Calculated properties

| Crystal | Space group | System | Method | Result |
|---|---|---|---|---|
| tetragonal Ba2Pb2Zr3NbO12 | I4mm, No. 107 | - | MACE-MPA-0 (machine-learned potential) | maximum phonon frequency at Γ (simulation cell) 726.7 cm⁻¹ |
| elemental silicon (Si) | - | - | PBE | maximum phonon frequency at Γ (simulation cell) 502.5 cm⁻¹ |
| Pt4RuIrNi2Si8 | Cm | - | SevenNet-0 (machine-learned potential) | maximum phonon frequency at Γ (simulation cell) 346.2 cm⁻¹; enthalpy of mixing ΔH_mix from the Pm end members Pt2IrNiSi4 and Pt2RuNiSi4 -1.252 meV per atom |
| orthorhombic ordered PtSi0.5Ge0.5 | Pmc21, No. 26 | - | PET-OMat-S (machine-learned potential) | maximum phonon frequency at Γ (simulation cell) 369.1 cm⁻¹; enthalpy of mixing ΔH_mix from the Pnma end members PtSi and PtGe 18.41 meV per atom |
| orthorhombic Sb2SeSI2 | Pmn21, No. 31 | - | SevenNet-0+D3(BJ) (machine-learned potential) | maximum phonon frequency at Γ (simulation cell) 251.8 cm⁻¹ |
| cubic ordered Mg0.75Zn0.25O | Pm-3m, No. 221 | - | PBEsol | maximum phonon frequency at Γ (simulation cell) 511.7 cm⁻¹; enthalpy of mixing ΔH_mix from the Fm-3m end members ZnO and MgO -6.373 meV per atom |
| orthorhombic ordered Al0.25In0.75P0.5As0.5 | Fmm2, No. 42 | - | PBE | maximum phonon frequency at Γ (simulation cell) 377.4 cm⁻¹; enthalpy of mixing ΔH_mix from the P-4m2 end members In2PAs and Al2PAs 4.845 meV per atom |
| Na6Mn2C2AsPO14 | Pm | - | PET-OMat-S (machine-learned potential) | maximum phonon frequency at Γ (simulation cell) 1487 cm⁻¹; enthalpy of mixing ΔH_mix from the P21/m end members Na3MnCPO7 and Na3MnCAsO7 1.842 meV per atom |
| orthorhombic Ba4SnPbO8 | Cmmm, No. 65 | - | SevenNet-l3i5 (machine-learned potential) | maximum phonon frequency at Γ (simulation cell) 641.6 cm⁻¹ |
| cubic ordered PbSe0.25S0.75 | Pm-3m, No. 221 | - | PBEsol | maximum phonon frequency at Γ (simulation cell) 113.3 cm⁻¹; enthalpy of mixing ΔH_mix from the Fm-3m end members PbS and PbSe 10.30 meV per atom |
| rhombohedral TiRuV2O6 | R3, No. 146 | - | PET-OMat-S (machine-learned potential) | maximum phonon frequency at Γ (simulation cell) 615.6 cm⁻¹ |
| cubic CsKAgSbCl6 | F-43m, No. 216 | - | PET-OMat-S (machine-learned potential) | maximum phonon frequency at Γ (simulation cell) 261.0 cm⁻¹ |
| trigonal TiSn2SiO8 | P3m1, No. 156 | - | SevenNet-l3i5 (machine-learned potential) | maximum phonon frequency at Γ (simulation cell) 1023 cm⁻¹ |
| cubic ordered SnSe0.75S0.25 | Pm-3m, No. 221 | - | PET-OMat-S (machine-learned potential) | maximum phonon frequency at Γ (simulation cell) 90.07 cm⁻¹ |
| spinel sodium wolframate | - | - | PBEsol | maximum phonon frequency at Γ (simulation cell) 923.5 cm⁻¹ |
| cubic Y3InN4 | Pm-3m, No. 221 | - | PBEsol | maximum phonon frequency at Γ (simulation cell) 429.3 cm⁻¹; enthalpy of mixing ΔH_mix from the Fm-3m end members YN and InN 29.29 meV per atom |
| tetragonal ordered Ba0.75Ca0.25ZrO3 | P-42m, No. 111 | - | SevenNet-l3i5+D3(BJ) (machine-learned potential) | maximum phonon frequency at Γ (simulation cell) 792.8 cm⁻¹ |
| monoclinic elemental selenium (Se) | C2, No. 5 | - | PET-OMAD-S+D3(BJ) (machine-learned potential) | maximum phonon frequency at Γ (simulation cell) 252.2 cm⁻¹ |
| trigonal NaCu4O4 | P-3m1, No. 164 | - | MACE-MPA-0 (machine-learned potential) | maximum phonon frequency at Γ (simulation cell) 468.4 cm⁻¹ |
| monoclinic ordered LiSi0.5Ge0.5TaO5 | C2, No. 5 | - | SevenNet-l3i5 (machine-learned potential) | maximum phonon frequency at Γ (simulation cell) 963.6 cm⁻¹; enthalpy of mixing ΔH_mix from the C2/c end members LiGeTaO5 and LiSiTaO5 2.782 meV per atom |
| germanium(II) sulfide (GeS) | - | isolated sheet | LDA | maximum phonon frequency at Γ (simulation cell) 333.9 cm⁻¹ |
| zinc-blende beryllium monosulfide | - | - | BLYP | maximum phonon frequency at Γ (simulation cell) 631.0 cm⁻¹ |
| monoclinic PbHg2SeTe2 | Cm, No. 8 | - | PET-MAD-S 1.6 (machine-learned potential) | maximum phonon frequency at Γ (simulation cell) 173.4 cm⁻¹ |
| trigonal Si5GeC6 | P31m, No. 157 | - | PBEsol | maximum phonon frequency at Γ (simulation cell) 842.3 cm⁻¹; enthalpy of mixing ΔH_mix from the P63mc end members SiC and GeC 1.961 meV per atom |
| SnS2 | P42/nmc | - | r2SCAN+D3(BJ)-ATM | maximum phonon frequency at Γ (simulation cell) 387.2 cm⁻¹ |
| monoclinic ordered Al0.5In0.5GaO3 | Cm, No. 8 | - | PBEsol | maximum phonon frequency at Γ (simulation cell) 785.1 cm⁻¹; enthalpy of mixing ΔH_mix from the Cm end members InGaO3 and AlGaO3 49.41 meV per atom |
| orthorhombic CoNi4Al2Si3 | Amm2, No. 38 | - | MACE-MPA-0 (machine-learned potential) | maximum phonon frequency at Γ (simulation cell) 360.6 cm⁻¹; enthalpy of mixing ΔH_mix from the Cmmm end members CoNi4Al5 and CoNi4Si5 -46.12 meV per atom |
| rhombohedral potassium bismuthate (KBiO3) | R-3c, No. 167 | - | PBEsol+D3 | maximum phonon frequency at Γ (simulation cell) 593.8 cm⁻¹ |
| orthorhombic disilicon dinitride oxide (Si2N2O) | Imm2, No. 44 | - | PBE | maximum phonon frequency at Γ (simulation cell) 1048 cm⁻¹ |
| orthorhombic ordered Sc0.25In0.5Al0.25N | Pmmm, No. 47 | - | PBEsol | maximum phonon frequency at Γ (simulation cell) 624.8 cm⁻¹ |
| Sn3Si | P-4m2 | - | PET-OMAD-S (machine-learned potential) | maximum phonon frequency at Γ (simulation cell) 310.4 cm⁻¹; ΔE_mix vs. Fd-3m Si and Fd-3m Sn 96.63 meV per atom |
| PbCaTi2O6 | I-42m | - | MACE-MPA-0 (machine-learned potential) | maximum phonon frequency at Γ (simulation cell) 777.0 cm⁻¹ |